Computed values

HfPt4TiZr2 (Pm, #6)
functional: r2SCAN
mean atomic volume: 18.3 Å3/atom